Calculated properties

compound, symmetry, case, method, remark, result
Ni3Al, Pm-3m, B migration by the interstitial mechanism, PBEsol on rescaled r²SCAN geometries, "not checked against measurements; run without spin, though r2SCAN would give the crystal moments", migration barrier for diffusion in three dimensions (without zero-point energy) 2.58 eV; migration barrier for diffusion in three dimensions (with zero-point energy from r2SCAN) 2.54 eV
HBr on the clean rutile TiO₂(110) surface, -, "coverage 0.87 per nm², reacted: split into Br (on Ti) and H (on O), 1 Br-H bond opened", r²SCAN+rVV10, -, nonlocal dispersion term of the adsorption energy -0.22 eV